compound & case & theory & remark & result \\
\hline
gas-phase reaction Al(CH3O)(CH3)2 → AlH(CH3)2 + HCHO & - & PBE0-D3(BJ) & the same calculation in ωB97M-V missed its lab check on main-group barriers; the saddle lies below the separated products & activation enthalpy ΔH‡ at 298 K, one step 190.0 kJ mol⁻¹; Eyring activation entropy at 298 K and 1 bar (single step) -14 J/(mol K) \\
N vacancy near the interface of Si$_3$N$_4$ on the polar faces of Al$_{0.25}$Ga$_{0.75}$N & N-face (000$\bar{1}$) Al$_{0.25}$Ga$_{0.75}$N/a-Si$_3$N$_4$ interface 2, site 3.7 Å into the Si$_3$N$_4$, bonded to 3 Si & HSE06 & one site in one model & total spin magnetisation in charge state -1 0.00 μ_B; nearest Si–Si spacing across the vacancy for q = -1 2.25 Å \\